orthorhombic Sn2GeSi3N8 in #44, Ga_Si (4-fold site), site fraction 1/6
functional: DFT (LDA)
remark: doubtful: it includes the strain energy of another functional's geometry
ΔE_sub: 2.0 eV